Calculated properties

With DFT (r2SCAN), we obtain for missing O atom near the interface of amorphous Al2O3 with amorphous In3GaZn2O8 (layer: amorphous In3GaZn2O8, distance from interface 2: 5.2 Å, bonded atoms: 2 In + 2 Zn) (remark: one site in one model; shallow levels aren't counted; a lower structure may be missing) a stable charge across the gap of amorphous In3GaZn2O8 of 2 e.